Calculated properties

Compound & System & Functional & Remark & Dissociation constant (pKa, 25 °C) \\
\hline
acid ionization C$_{3}$H$_{5}$N$_{2}$⁺(aq) ⇌ H⁺(aq) + C$_{3}$H$_{4}$N$_{2}$(aq) & ligand, in any protonation state: imidazole & ωB97M-V/SMD//B3LYP-D4 with 12 explicit outer waters plus a DLPNO-CCSD(T) correction found without them & the method's mean absolute error on like measurements is 1.0 log units & 6.3 \\
the aqueous equilibrium [TaF2(OH)3(H2O)] ⇌ [TaF2(OH)4]⁻ + H⁺ & - & ωB97M-V/SMD//B3LYP-D4 with 12 explicit outer waters plus a DLPNO-CCSD(T) correction found without them & the same calculation in ωB97M-V/SMD missed its lab check; the method's mean absolute error on like measurements is 1.9 log units & 6.1 \\